Computed values

r2SCAN+U gives Ca<sub>2</sub>MnO<sub>4</sub> (#55) a Bader partial charge averaged over Ca sites of 1.55 e, a Bader partial charge averaged over Mn sites of 1.98 e and a Bader partial charge averaged over O sites of -1.27 e.